Calculated properties

Task: estimate the r2SCAN+rVV10 result for La6As2Se3S (space group C2/m).
Answer: elastic constant C11 171 GPa, elastic constant C12 24.8 GPa, elastic constant C13 30.1 GPa, elastic constant C22 130 GPa, elastic constant C23 73.6 GPa and elastic constant C33 122 GPa

Q: What does r2SCAN shifted to the HSE06 gap give for NZP-type RbHf₂(PO₄)₃?
A: The n⊥c (λ = 589 nm) is 1.65 and the refractive index for 589 nm light polarised parallel to the c-axis is 1.67.

Task: estimate the r2SCAN+rVV10 result for orthorhombic Ba₄AsPO (space group Cmcm).
Answer: elastic constant C11 78.4 GPa, elastic constant C12 26.1 GPa, elastic constant C13 34.7 GPa, elastic constant C22 75.8 GPa, elastic constant C23 25.1 GPa and elastic constant C33 78.6 GPa

Q: What does DFT (r2SCAN) give for tetragonal intermetallic Sc₅AgGa₄ (space group P4/mmm)?
A: The ρλ along the worst axis is 55.1 ×10⁻¹⁶ Ω m².

Q: What does r2SCAN+U give for La5Ti5O17 (space group Pnnm)?
A: The La-5d N(EF) per eV per La atom is 0.015, the La-4f N(EF) per eV per La atom is 0.013, the Ti-3d N(EF) per eV per Ti atom is 0.28 and the O-2p N(EF) per eV per O atom is 0.012.

Q: What does DFT (r2SCAN) give for orthorhombic barium zinc aluminum silicide BaZn₂AlSi (space group Imm2)?
A: The B0 is 59 GPa.

Q: What does DFT (r2SCAN) give for tetragonal tungsten boride W₂B (space group I4/mcm)?
A: The Im ε_inter at ħω = 0.5 eV is 55, the Im ε_inter at ħω = 0.75 eV is 27, the Im ε_inter at ħω = 1 eV is 17, the Im ε_inter at ħω = 1.25 eV is 19, the Im ε_inter at ħω = 1.5 eV is 21 and the Im ε_inter at ħω = 2 eV is 18.

Q: What does DFT (r2SCAN) give for orthorhombic Y₂O₂(CO₃) (space group Cmcm)?
A: The bulk/shear modulus ratio is 2.43, the P-wave velocity VP is 6.82 km s⁻¹, the shear-wave speed cs is 3.52 km s⁻¹, the average sound speed v_avg is 3.94 km s⁻¹, the Debye temperature θD is 510 K and the lower limit of lattice thermal conductivity is 1.5 W/(m K).

Q: What does r2SCAN+U+rVV10 give for triclinic MoC₄O₄F₆ (space group P1̄)?
A: The 2p orbital population per F atom (occupied states) is 5.2 and the occupied F 2p band centre relative to the VBM is -6.12 eV.

Task: estimate the r2SCAN+rVV10 result for triclinic C₁₀H₂₀MgO₁₂ (space group P1̄).
Answer: elastic constant C24 -1.8 GPa, elastic constant C25 6.2 GPa, elastic constant C26 -9.3 GPa, elastic constant C34 -6.6 GPa, elastic constant C35 15.7 GPa and elastic constant C36 -14.2 GPa

Q: What does DFT (r2SCAN) give for orthorhombic tantalum iron boride Ta₂FeB₂ (space group Immm)?
A: The computed band gap Eg is 0.00 eV.

Q: What does hybrid DFT (HSE06) give for monoclinic Cu₂As₄S₃Cl₂ (space group P2₁/m)?
A: The computed smallest direct band-gap energy Eg,dir is 2.63 eV and the computed band gap including spin-orbit coupling is 2.58 eV.

Task: estimate the r2SCAN+rVV10 result for rhombohedral barium lanthanum scandium telluride Ba₃La₃ScTe₈ (space group R3̄m).
Answer: unscreened intraband plasma energy 2.46 eV, energy of the lowest plasmon mode 1.02 eV, transparency bandwidth above the plasmon resonance 0.40 eV, solar absorptance of an opaque sample 75 %, VLT (10 nm film) 81 % and hyperbolic bandwidth 0.00 eV

Q: What does DFT (r2SCAN) give for Ti2Al4C5 (space group R-3m)?
A: The shortest Al–C bond length is 1.90 Å and the shortest Ti–C bond length is 2.23 Å.

Task: estimate the DFT (r2SCAN) result for Ti2AlO (space group P63/mmc).
Answer: G-modulus 108 GPa, Young modulus 268 GPa, ν 0.23, ρ 4.50 g/cm^3, bulk modulus (K) 168 GPa and AU 0.07

Q: What does DFT (r2SCAN) give for Sr4ZnSn8 (space group Pmm2)?
A: The atomic volume is 31.3 Å3/atom.